Calculated properties

compound & system & theory & remark & result \\
\hline
Mg-doped InP (F-43m, 3.1×10²⁰ cm⁻³, 1.56% of In sites substituted) & neutral dopants in a periodic supercell, lattice constants fixed at the undoped r2SCAN+rVV10 values, without SOC & TASK on r2SCAN geometries & not checked against measurements & scattering potential of the dopant for valence band holes (product of cell volume and r.m.s. matrix element, wave vector change 0.46 Å⁻¹, 0.16 eV from the band edge) 22 eV Å³ \\
isolated neutral Ca–Rh atom pair & lowest-energy state found, with respect to the isolated atoms & scalar-relativistic PBE0 & not checked against measurements & pair interaction energy at an interatomic distance of 0.25 Å 9392.3 eV; pair interaction energy at an interatomic distance of 0.3 Å 6263.9 eV; pair interaction energy at an interatomic distance of 0.35 Å 4242.4 eV; pair interaction energy at an interatomic distance of 0.4 Å 2953.0 eV; pair interaction energy at an interatomic distance of 0.45 Å 2126.2 eV; pair interaction energy at an interatomic distance of 0.5 Å 1569.0 eV \\